First-principles data

CeBiTe in P4/nmm, -1.5% biaxial strain in the (100) plane by MACE-MPA-0 (machine-learned potential) -> cell volume per atom 31.1 Å³ per atom